HSE06 (partly with r²SCAN force constants) + T-matrix gives H on C's site in 4H-SiC (P63mc) (4H polytype, quasi-cubic (k) C site, charge -1, H relaxed off the site) (remark: not checked against measurements; the defect's scattering is probably a little low; a charged defect's resonance can depend on the cell's size; from a small supercell, whose images affect the defect strongly; rough, as an atom is too loosely held to be harmonic) a lowest resonant phonon-scattering frequency (sharp or broad, from the scattering phase shifts) of 2.6 THz.
rev-vdW-DF2//r²SCAN+rVV10 predicts that the etch step (*O)3SiF + HF(g) → (*O)2SiF2 + *OH (HF breaking the Si-O back bond) on a-SiO$_2$ surface, OH coverage 4.1 nm⁻² (1.45 nm² cell, Si site starting with one 1.59 Å bond to F and 1.60, 1.63 and 1.63 Å bonds to O) (remark: r2SCAN+rVV10 missed its lab check on barriers; one patch of a glass that a learned potential made; one site of one small amorphous model; the reference surface relaxed to a lower form; the surface is metastable, as it has a lower form) has an activation barrier (from the adsorbed state) of 1.19 eV.
DFT-r2SCAN predicts that an isolated [10-10] nanowire with a diameter of 0.58 nm, made of NbSi$_2$ (P6$_2$22, no. 180) (wire stoichiometry Nb$_5$Si$_{10}$, 15 atoms in the 1D unit cell) (remark: partly reconstructed from the ideal cut) has a density of states at the Fermi level of 0.396 states/(eV atom).
HSE06 + one-dimensional multiphonon theory gives a Tc-for-Al substitution in corundum (Al$_2$O$_3$) (total spin moment of 1 μB in the -1 charge state and 0 μB in the -2 charge state) (remark: a lower electronic state was found; such values missed their lab check badly, and real capture can be far faster) a direct multiphonon capture cross-section at 300 K (electron capture at charge -1) of 3.1e-18 cm², a direct multiphonon capture cross-section at 150 K (electron capture at charge -1) of 8.5e-19 cm², a direct multiphonon capture cross-section at 450 K (electron capture at charge -1) of 5e-18 cm², a direct multiphonon capture coefficient at 300 K (electron capture at charge -1) of 5.8e-11 cm³/s and an activation energy of the capture cross-section near 300 K (electron capture at charge -1) of 0.04 eV.